DFT results

PBEsol on r2SCAN+rVV10 geometries predicts that perovskite NaTaO3 ((111) film at -2% biaxial strain, space group P21/c, pseudocubic axes a ≤ b ≤ c) (remark: not checked against measurements) has a mean Born effective charge Z*_aa of O of -3.11 e, an average Born effective charge of O along the b axis of -3.10 e and a mean Z*_cc(O) of -3.10 e.